Ho-doped polar orthorhombic ZrO2 (Pca2₁) with Ho on 6.25% of cation sites and charge-compensating vacancies on 1.56% of O sites, stress-free, single Zr30Ho2O63 special quasirandom structure, lowest-barrier path found without constraints for polarization reversal in 32 formula units
functional: r²SCAN+rVV10
remark: not checked against measurements
polarization switching barrier: 27.6 meV per formula unit

Mo solute at the Σ3 (112)[1-10] STGB in fcc Cu, 1 solute atom per 0.63 nm²
functional: RPBE
remark: only its sign in r2SCAN was checked against measurements
Rice-Wang strengthening energy per solute atom (positive = strengthening, negative = embrittling), solute left at its as-cleaved site: 0.66 eV

clean rutile GeO2(110), ordered monolayer of the alcohol C4H10O (R-OH → RO* + H*, R = butyl, H* on a surface anion), 2.8 molecules/nm², 1 per cell
functional: BEEF-vdW on rev-vdW-DF2 geometries
remark: this kind of calculation missed its lab check; sensitive to the slab's thickness; such changes were mostly too negative
work function change upon coating (vacuum level shift, no band bending): -1.60 eV

the aqueous cleavage of the Si-C bond of Si(OH)3-CH2Si(OH)3 (a cluster model of SiC or SiCO) by F⁻, 3 further explicit waters, etchant at 1 mol/L, associative path
functional: ωB97M-V/SMD//B3LYP-D4
remark: this method missed its lab check
Gibbs free energy of association of the separated reactants into the reactant complex at 25 °C: 10.8 kJ/mol
first transition-state free energy referenced to the reactants at infinite separation (silicon–fluorine bond formation, 25 °C): 37.0 kJ/mol
Gibbs free energy of the intermediate (adduct) relative to the separated reactants at 25 °C: 35.6 kJ/mol
ΔG_TS2 relative to the free reactants (Si-C breaking with H transfer, T = 25 °C): 125.1 kJ/mol
product-complex free energy at 25 °C, referenced to the free reactants: -64.4 kJ/mol